Q: What does r2SCAN give for orthorhombic La2YRh (No. 63)?
A: The average volume of lanthanum atoms by Bader partitioning is 31.0 Å^3, the average volume of yttrium atoms by Bader partitioning is 25.7 Å^3 and the average volume of rhodium atoms by Bader partitioning is 32.4 Å^3.

Task: estimate the r2SCAN result for rhombohedral Sc3TiTa3N8 (No. 166).
Answer: volume per atom 11 Å³/atom

Q: What does r2SCAN give for SrCo2Ga2 (I4/mmm)?
A: The reflectance at a wavelength of 450 nm is 51 %, the reflectance at a wavelength of 550 nm is 52 %, the reflectance at a wavelength of 633 nm is 53 % and the reflectance at a wavelength of 650 nm is 54 %.

Q: What does r2SCAN give for orthorhombic Y4RhS3 (No. 65)?
A: The real relative permittivity (n² − k²) at 633 nm is 5.6 and the ε″(633 nm) is 5.2.